Simulation summary

HSE06 predicts that O vacancy in the vicinity of the a-Al2O3/a-HfO2 interface (3.0 Å from interface 2 in a-HfO2, coordinated by 2 Hf) (remark: one site in one model; a lower structure may be missing; this method missed its lab check) has a (+2/+1) charge transition level above the VBM of amorphous HfO2 of 3.83 eV, an energy from the +2/+1 transition level up to the amorphous HfO2 CBM of 1.73 eV, a (+2/+1) charge transition level above the VBM of amorphous Al2O3 of 3.57 eV and an energy from the +2/+1 transition level up to the amorphous Al2O3 CBM of 1.87 eV. r2SCAN gives hydrogen interstitial close to the amorphous HfO2/amorphous SiO2 interface (depth of 0.4 Å in amorphous SiO2 from interface 2, 1 O neighbor(s) in charge state +1, 1 Si neighbor(s) in charge state -1) (remark: one site in one model; a metastable level in HSE06; the H stays a proton, with its electrons on the stack's own atoms; not converged with the cell's size; its depth differs with its charge; the same calculation in HSE06 missed its lab check) a (0/-1) charge transition level above the VBM of amorphous HfO2 of 1.38 eV.